According to rev-vdW-DF2, an ordered monolayer of the alkyne C14H26 (R-C≡CH → RCC* + ½ H2, R = dodecyl) on (111) face of bare copper (molecular coverage 5.21 nm⁻², 2 per periodic cell) has a n(gauche) for the tail bonds of 0 per cell, an average number of bonds between adsorbate and surface, N_b of 4.5 per molecule and a mean bonding distance between carbon in the molecule and copper in the surface of 2.17 Å.